the Zn(0001)/Ta-terminated ε-Fe2N-structured Ta₂N(101̄1) interface was studied in r2SCAN+rVV10, where its ideal work of separation (W_sep) equals 3.19 J m⁻², its work of adhesion Wad (at most 2γ_metal) equals 1.15 J m⁻², its angle of contact equals 0 ° and its metal–substrate distance equals 1.67 Å.